Calculated properties

hexagonal LaAg3(CN)6·3H2O in P63/mcm by r²SCAN+rVV10 => rms displacement at 298 K (O, c) 0.135 Å, rms displacement at 298 K (O, perpendicular to c) 0.241 Å, rms displacement at 298 K (N, c) 0.122 Å, rms displacement at 298 K (N, perpendicular to c) 0.176 Å, rms displacement at 298 K (H, c) 0.175 Å, rms displacement at 298 K (H, perpendicular to c) 0.260 Å
cubic Hg3Se2Cl2 in I213 by r²SCAN and r²SCAN+rVV10 => static dielectric constant 14.2